DFT results

- C40 TaSi2 [P6222]: DFT-LDA (remark: doubtful: it includes the strain energy of another functional's geometry) energy relative to the P6422 structure 0.01 meV/atom
- CrSi$_2$ [I4/mmm]: GGA-PBEsol (remark: doubtful: it includes the strain energy of another functional's geometry) energy relative to the P6422 structure -13.71 meV/atom
- SiO2 [P6222]: PBE+D3 (remark: doubtful: it includes the strain energy of another functional's geometry) energy relative to the P6422 structure 0.01 meV/atom
- CO$_2$ [P4$_2$/mnm]: GGA-PBEsol energy relative to the P6422 structure 740.4 meV/atom
- anatase (TiO$_2$): SevenNet-l3i5 (machine-learned potential) energy relative to the P6422 structure -39.71 meV/atom